Calculated properties

PBEsol predicts that AlB$_{4}$N$_{5}$ (R3m, no. 160) has a CBM effective mass of 0.50 m_e.
r2SCAN predicts that cubic Ca1 F6 Na1 Rb2 (Fm-3m, No. 225) (pressurized to 3 GPa) (remark: doubtful: a missing or small moment may come from starting with too little spin, or none) has an electronic density of states near the Fermi level (within about 0.2 eV) of 1.945 states/eV per atom.
PBEsol gives SnTaSe$_{2}$ (P$\bar{6}$m2, no. 187) ([1$\bar{1}$00] axis strained uniaxially by -2.25%) (remark: without LO-TO splitting) a highest optical phonon frequency at Γ of 285 cm-1.
mTASK predicts that In$_{4}$SnS$_{7}$ (P$\bar{3}$m1, no. 164) has a calculated E$_{gap}$ of 0.53 eV.
PET-MAD-S 1.6 (machine-learned potential) predicts that Ga$_{3}$In$_{2}$BAs$_{6}$ (Pmm2, no. 25) has a K$_{0}$ of 68 GPa.
HSE06+D3(BJ) gives Au$_{2}$AsPSe$_{8}$ (P1, no. 1) a volume of 26.9 A^3/atom.
PBEsol predicts that Cs$_{2}$SeN$_{2}$ (R$\bar{3}$m, no. 166) (remark: doubtful) has an orientationally averaged electronic relative permittivity ε$_{r}$,∞ of 5.724 and a long-wavelength refractive index n$_{∞}$ averaged over polarisation directions of 2.393.
PBEsol gives Sr$_{4}$SeTe$_{3}$ (Cmmm, no. 65) (remark: without LO-TO splitting) a highest optical phonon frequency at Γ of 159 cm-1.
WC predicts that Ge$_{3}$Se (Cmcm, no. 63) (remark: doubtful: it includes the strain energy of another functional's geometry) has a formation energy per atom of 0.14 eV atom⁻¹.
HSE12s+SOC gives Cu$_{2}$Ni$_{3}$Y (P6/mmm, no. 191) a calculated E$_{gap}$ of 0.00 eV.
HSE06 predicts that GaCu$_{2}$Zr (Fm$\bar{3}$m, no. 225) ([111] axis strained by -2.25%, remaining dimensions unchanged) has an electronic density of states near the Fermi level (within about 0.2 eV) of 0.237 states/eV per atom, an average Fermi velocity of 9.249 10⁵ m/s, an E$_{strained}$ − E$_{unstrained}$ of 5.646 meV/atom and a σ (uniaxial, tension positive) of -5.682 GPa.
PBEsol gives NbTlBa$_{2}$O$_{6}$ (I4/m, no. 87) a total (electronic + ionic) dielectric constant of 39.9.
HSE06 gives Al$_{3}$InP$_{2}$Sb$_{2}$ (R3m, no. 160) (biaxially strained by +1.5% in the (0001) plane) a volume of 26.6 A^3/atom.
HSE06 predicts that Ge$_{7}$Sn (Cm, no. 8) has a volume of 24.4 A^3/atom.
PBEsol+D3 predicts that Ba$_{2}$SeTe (R3m, no. 160) has a volume of 37.7 A^3/atom.
WC predicts that CaMgZnWO6 (R3) has a calculated E$_{gap}$ of 3.08 eV.
r2SCAN gives Al$_{3}$InP$_{4}$ (Amm2, no. 38) (at 1.5 GPa) a calculated E$_{gap}$ of 1.66 eV.
WC gives Mg2Pd3Si (R-3m) a volume of 15.9 A^3/atom.
TASK gives IrTl$_{4}$O$_{4}$ (C2/m, no. 12) a magnetic moment of 0.33 Bohr magnetons per atom.
SevenNet-0 (machine-learned potential) gives ZrTi2TaN4 (P2/m) a volume of 10.6 A^3/atom.
HSEsol predicts that PbSn$_{2}$Si (P$\bar{6}$m2, no. 187) has an electronic density of states near the Fermi level (within about 0.2 eV) of 0.150 states/eV per atom.
PET-OMat-S+D3(BJ) (machine-learned potential) gives AlGa$_{2}$Te$_{3}$ (C2/m, no. 12) ([010] axis strained uniaxially by -2.4%) a volume of 29.7 A^3/atom.
PBEsol gives CrTiN (P4/nmm, no. 129) a lowest optical phonon frequency at Γ (imaginary shown as negative) of 192.3 cm-1.
PBEsol gives NbTaLi$_{2}$O$_{6}$ (Imm2, no. 44) (remark: without LO-TO splitting) a highest optical phonon frequency at Γ of 954 cm-1.